First-principles data

crystal, space group, method, result
NbVCo, P4_122, DFT (PBEsol), shear elastic modulus 71 GPa; elastic modulus 193 GPa
YFe5, I4mm, r2SCAN meta-GGA, net magnetic moment μ 2.08 μ_B/atom
BeV2O6, P3212, HSE06 hybrid DFT, calculated lowest direct bandgap 3.95 eV; calculated density 2.48 g/cm^3; E_compound − E_competing phases 19 meV/atom
Co10Ge3Si3, P-62m, r2SCAN meta-GGA, "highest magnetic moment on any atom 1.21 μB; magnetisation μ_0M 0.67 T; absolute value of the spin polarization at E_F 28 %; lowest energy among non-FM spin configurations, referenced to FM 12.7 meV per magnetic atom"
Au2VSb, C2/m, r2SCAN+rVV10, "highest magnetic moment on any atom 2.20 μB; magnetisation μ_0M 0.00 T; absolute value of the spin polarization at E_F 3 %; lowest energy among non-FM spin configurations, referenced to FM -209 meV per magnetic atom"
Ta3Mn3C, P4/mmm, r2SCAN meta-GGA, net magnetic moment μ 0.46 μ_B/atom
FeScW2O6F6, R3, r2SCAN+U+rVV10, volume 13.2 A^3/atom
Sc4Pt5Si3, Pm, r2SCAN meta-GGA, heat of formation -1.21 eV per atom
Mn4CN, P-6m2, r2SCAN meta-GGA, net magnetic moment μ 0.00 μ_B/atom
W5Si2, P4/mmm, r2SCAN meta-GGA, volume 16.0 A^3/atom
Ca3SeF4, R-3m, r2SCAN meta-GGA, compression modulus 73 GPa
Ni7Fe22O40, P2, r2SCAN+U, compression modulus 187 GPa